Relaxed structures from a DFT study of the aqueous cleavage of the Si-O bond of Si(OH)-O at a corner of the cube Si8O12, whose other corners bear H (a cluster model of SiO2) by water (helped by H3PO4); 3 further explicit waters

They can include metastable forms and fragments. Learned potentials proposed many of the starting structures.

The reactants' complex (19 H, 21 O, 1 P and 8 Si atoms, singlet), relaxed in B3LYP-D4 in a continuum of water:
49
pbc="F F F"
O 2.271 -1.809 -1.786
Si 1.534 -0.423 -1.428
O -0.08 -0.536 -1.617
Si -1.566 0.11 -1.468
O -1.773 0.663 0.05
Si -1.348 1.713 1.223
O -1.431 3.229 0.615
Si -0.857 4.358 -0.408
O -1.17 3.901 -1.942
Si -1.083 2.751 -3.096
O -1.699 1.361 -2.51
O 0.48 2.521 -3.5
Si 2.017 2.22 -3.041
O 2.44 3.275 -1.871
Si 2.239 3.819 -0.345
O 0.758 4.49 -0.213
O 2.358 2.568 0.692
Si 1.745 1.168 1.276
O 0.187 1.422 1.683
O 1.833 0.043 0.103
O 2.109 0.705 -2.451
O -3.891 -1.426 1.663
O -0.715 -3.594 3.17
P -0.526 -2.296 2.264
O -1.576 -1.236 2.7
O 0.817 -1.622 2.67
O -0.623 -2.751 0.848
O 1.565 -3.861 -0.25
O -3.124 -3.317 -0.119
O 2.94 -2.79 1.852
H 2.033 -2.629 -1.272
H -2.583 -0.89 -1.778
H -2.257 1.608 2.359
H -1.493 5.645 -0.137
H -1.84 3.173 -4.272
H 2.913 2.365 -4.185
H 3.261 4.817 -0.04
H 2.521 0.762 2.442
H -4.104 -0.599 1.204
H -3.737 -2.095 0.943
H -0.652 -3.441 4.13
H -2.523 -1.307 2.287
H 1.682 -2.083 2.356
H 0.686 -3.583 0.115
H 1.472 -4.773 -0.563
H -2.182 -3.162 0.13
H -3.19 -3.043 -1.046
H 3.57 -2.143 1.498
H 2.596 -3.278 1.064

The products' complex (19 H, 21 O, 1 P and 8 Si atoms, singlet), relaxed in B3LYP-D4 in a continuum of water:
49
pbc="F F F"
O 0.073 -2.319 0.321
Si 1.473 -1.604 -0.11
O 2.387 -1.48 1.223
Si 3.3 -0.517 2.174
O 3.941 0.672 1.263
Si 3.819 2.083 0.455
O 3.119 3.192 1.424
Si 1.783 3.707 2.206
O 1.372 2.606 3.338
Si 1.065 1.05 3.716
O 2.354 0.133 3.33
O -0.211 0.534 2.842
Si -1.568 0.764 1.974
O -1.416 2.084 1.035
Si -0.524 3.128 0.157
O 0.561 3.853 1.137
O 0.27 2.319 -1.013
Si 1.464 1.296 -1.432
O 2.888 1.865 -0.867
O 1.176 -0.141 -0.73
O -1.794 -0.551 1.015
O -5.29 -1.823 -1.569
O -2.037 -0.173 -1.659
P -1.932 -1.477 -2.547
O -3.333 -1.685 -3.206
O -1.434 -2.647 -1.764
O -1.051 -1.094 -3.775
O 1.412 -1.788 -3.866
O -4.202 -2.011 0.896
O 2.242 -2.429 -1.297
H -0.526 -2.543 -0.463
H 4.362 -1.302 2.796
H 5.146 2.542 0.055
H 2.046 4.996 2.838
H 0.798 0.937 5.148
H -2.741 0.935 2.833
H -1.395 4.134 -0.445
H 1.522 1.182 -2.887
H -5.824 -1.014 -1.581
H -1.985 -0.31 -0.677
H -1.08 -1.241 0.93
H -4.127 -1.73 -2.55
H -4.904 -1.876 -0.652
H -0.059 -1.362 -3.756
H 1.955 -1.036 -4.152
H -3.354 -1.521 0.956
H -3.973 -2.931 1.097
H 1.767 -2.043 -2.984
H 2.469 -3.364 -1.178

An intermediate (19 H, 21 O, 1 P and 8 Si atoms, singlet), relaxed in B3LYP-D4 in a continuum of water:
49
pbc="F F F"
O -0.508 -2.481 -0.983
Si 0.405 -1.23 -0.294
O 2.04 -1.274 -0.523
Si 3.475 -0.83 0.067
O 3.269 0.143 1.365
Si 2.846 1.614 1.926
O 3.436 2.756 0.917
Si 3.297 3.536 -0.509
O 3.82 2.562 -1.707
Si 3.86 1.045 -2.313
O 4.25 0.012 -1.107
O 2.394 0.655 -2.899
Si 0.762 0.755 -2.841
O 0.377 2.289 -2.389
Si 0.241 3.363 -1.176
O 1.727 3.898 -0.762
O -0.45 2.643 0.12
Si -0.227 1.476 1.257
O 1.222 1.736 1.972
O -0.248 0.021 0.586
O 0.1 -0.293 -1.81
O -3.819 -4.881 3.641
O -3.368 -1.013 0.613
P -2.981 -2.277 1.312
O -1.808 -2.111 2.329
O -4.198 -2.83 2.112
O -2.568 -3.419 0.303
O 0.444 -2.163 1.221
O -3.099 2.517 -1.227
O -2.583 0.034 -1.546
H -0.731 -2.326 -1.914
H 4.297 -1.976 0.454
H 3.396 1.811 3.265
H 4.091 4.762 -0.483
H 4.866 0.972 -3.371
H 0.24 0.543 -4.195
H -0.581 4.496 -1.594
H -1.292 1.61 2.251
H -3.369 -4.633 4.465
H -3.23 -5.531 3.223
H -1.761 -3.161 -0.25
H -2.872 -0.439 -0.668
H -4.026 -3.636 2.711
H -0.838 -2.142 1.913
H 0.75 -3.076 1.119
H -4.037 2.693 -1.05
H -2.624 2.805 -0.429
H -2.794 1.034 -1.431
H -1.592 -0.061 -1.669

An intermediate (19 H, 21 O, 1 P and 8 Si atoms, singlet), relaxed in B3LYP-D4 in a continuum of water:
49
pbc="F F F"
O -0.832 -2.099 -0.7
Si 0.099 -0.871 -0.064
O 1.676 -1.163 0.312
Si 3.169 -0.632 0.612
O 3.122 0.452 1.838
Si 2.411 1.774 2.469
O 2.844 3.083 1.596
Si 3.056 3.794 0.143
O 3.828 2.759 -0.852
Si 3.754 1.378 -1.725
O 3.796 0.107 -0.704
O 2.364 1.356 -2.572
Si 0.74 1.113 -2.494
O 0.069 2.479 -1.88
Si 0.065 3.659 -0.763
O 1.597 4.158 -0.49
O -0.551 3.08 0.637
Si -0.594 1.717 1.541
O 0.792 1.598 2.394
O -0.719 0.456 0.526
O 0.415 -0.167 -1.59
O 0.703 -4.096 2.03
O -4.503 -1.071 0.335
P -3.75 -2.133 1.198
O -2.855 -1.57 2.246
O -4.894 -2.984 1.874
O -3.005 -3.125 0.235
O -0.268 -1.656 1.673
O -3.08 0.359 -1.228
O -2.05 -1.475 -3.075
H -1.095 -1.946 -1.639
H 4.038 -1.748 0.984
H 2.83 1.947 3.858
H 3.845 5.014 0.298
H 4.896 1.319 -2.634
H 0.24 0.934 -3.86
H -0.739 4.79 -1.222
H -1.732 1.784 2.456
H 1.615 -4.069 2.361
H 0.765 -4.564 1.181
H -2.118 -2.768 -0.117
H -2.678 -2.13 -3.418
H -5.586 -3.323 1.279
H -1.228 -1.648 1.95
H 0.092 -2.578 1.815
H -2.759 -0.224 -1.954
H -3.924 -0.497 -0.304
H -2.285 0.57 -0.703
H -1.575 -1.144 -3.853
